Calculated properties

Si7C3Ge4 [Cm], neutral Ge-on-Si antisite (site 3 of 7), 42-atom cell, from the pure elements
functional: HSE06
remark: doubtful: it includes the strain energy of another functional's geometry
defect formation energy: 0.36 eV